DFT results

Formula & Space group & Case & Theory & E$_{form}$ [eV] \\
\hline
cubic lithium bismuthide & Fm-3m, No. 225 & neutral missing bismuth atom, 32-atom host supercell, Li-rich regime & MACE-MPA-0+D3(BJ) (machine-learned potential) & 0.87 \\